First-principles data

When TiGeO4 [#12] is calculated with DFT (r2SCAN), the median energy of optical transitions is 7.427 eV.
We ran DFT-PBEsol on Pb3Be3S2Se4 [#8] (+0.75% uniaxial strain along [010]) and found that its median energy of optical transitions is 4.098 eV, its E_strained − E_unstrained is 0.243 meV atom⁻¹ and its uniaxial tensile stress (negative in compression) is 0.450 GPa.
When Ba2ScBiPb2O9 [#65] is calculated with mTASK, the median energy of optical transitions is 6.405 eV.
We ran hybrid DFT (HSE06) on NaCuIn2Se4 [#5] and found that its median energy of optical transitions is 5.353 eV.
When HfZrTi2O8 [#111] is calculated with TASK, the median energy of optical transitions is 7.620 eV.
When downeyite (SeO2) (+6.75% shear strain between [110] and [001]) is calculated with r2SCAN+rVV10, the median energy of optical transitions is 7.210 eV.
We ran DFT-PBEsol on Cs3InF6 [#139] and found that its median energy of optical transitions is 12.86 eV.
We ran DFT (r2SCAN) on palmierite-type Ba3V2O8 (+1% uniaxial strain along [1-100]) and found that its median energy of optical transitions is 7.974 eV, its E_strained − E_unstrained is 0.387 meV atom⁻¹ and its uniaxial tensile stress (negative in compression) is 0.799 GPa.
When ScAl6GaN8 [#156] (+2.4% uniaxial strain along [0001]) is calculated with DFT-PBEsol, the median energy of optical transitions is 7.633 eV, the E_strained − E_unstrained is 5.637 meV atom⁻¹ and the uniaxial tensile stress (negative in compression) is 7.093 GPa.
We ran revTPSS on BaAl2ZrO6 [#148] and found that its median energy of optical transitions is 9.781 eV.
When NaYSSe [#160] (+1.5% shear strain between [0001] and [1-100]) is calculated with DFT (r2SCAN), the median energy of optical transitions is 6.248 eV, the E_strained − E_unstrained is 0.430 meV atom⁻¹ and the shear stress σ_s is 0.399 GPa.
We ran HSE06+BSE on Ta2O5 [#12] and found that its median energy of optical transitions is 7.010 eV.
When CaPbC2O6 [R-3] is calculated with HSE06+BSE, the median energy of optical transitions is 7.722 eV.
When cubic perovskite PbSnO3 [#221] is calculated with DFT (r2SCAN), the median energy of optical transitions is 6.608 eV.
We ran DFT-PBEsol on ZnLuAlSe4 [#82] and found that its median energy of optical transitions is 5.154 eV.
When LaAlSiO5 [#15] is calculated with LAK, the median energy of optical transitions is 11.64 eV.
We ran mBJ on CsSrBi [#129] (at 1 GPa) and found that its median energy of optical transitions is 3.753 eV.
When Cs2CdSbH [#11] is calculated with DFT-PBEsol, the median energy of optical transitions is 3.141 eV.
When SrHfPb2O6 [F-43m] is calculated with DFT (r2SCAN), the median energy of optical transitions is 6.986 eV.
We ran DFT-PBEsol on cubic BN (+3.6% shear strain between [110] and [001]) and found that its median energy of optical transitions is 12.15 eV, its E_strained − E_unstrained is 10.85 meV atom⁻¹ and its shear stress σ_s is 16.43 GPa.
We ran DFT-PBEsol on VCoNiSi3 [R3m] and found that its median energy of optical transitions is 2.291 eV.
When BaSiO3 [P212121] is calculated with r2SCAN-L, the median energy of optical transitions is 11.19 eV.
When hexagonal SrNiO3 [#194] (at 3 GPa) is calculated with DFT (r2SCAN), the median energy of optical transitions is 3.489 eV.
When Cu2ZnGeS4 [Ama2] (-3% biaxial strain in the (001) plane) is calculated with DFT (r2SCAN), the median energy of optical transitions is 5.041 eV, the E_strained − E_unstrained is 11.24 meV atom⁻¹ and the average in-plane normal stress (+ tensile, − compressive) is -3.301 GPa.